Calculated properties

When Cd2ZnSSe2 in Cm, monoclinic is calculated with PET-OMAD-S (machine-learned potential), the mean atomic volume is 24.9 Å3/atom.